DFT results

crystal	symmetry	case	method	result	measured
ordered W0.5Mo0.5Te1.25S0.25Se0.5	Cm	-	r²SCAN+rVV10	lattice constant a 28.27 Å; lattice constant b 3.432 Å; lattice constant c 5.937 Å; density 8.180 g/cm³; mean distance to the nearest neighbour 2.581 Å; β of the conventional cell 102.0 °	-
2H-tungsten ditelluride	P63/mmc	-1.5% biaxial strain in the (0001) plane	rev-vdW-DF2	lattice constant a 3.496 Å; lattice constant c 14.22 Å; density 9.683 g/cm³; mean distance to the nearest neighbour 2.735 Å; shortest distance from W to its first shell of neighbours 2.735 Å; longest distance from W to its first shell of neighbours 2.735 Å	unstrained WTe2 (Pmn21): density = 9.4 g/cm³
Ba2TiSnO6	P4mm	+1% biaxial strain in the (001) plane	GGA-PBE	lattice constant a 5.831 Å; lattice constant c 4.162 Å; density 6.306 g/cm³; mean distance to the nearest neighbour 2.161 Å; shortest distance from Ti to its first shell of neighbours 1.813 Å; longest distance from Ti to its first shell of neighbours 2.017 Å	-
wurtzite AlAs	P63mc	-	DFT-LDA	lattice constant a 3.975 Å; lattice constant c 6.538 Å; density 3.782 g/cm³; mean distance to the nearest neighbour 2.438 Å	AlAs (cubic, F-43m): density = 3.76 g/cm³ (300 K)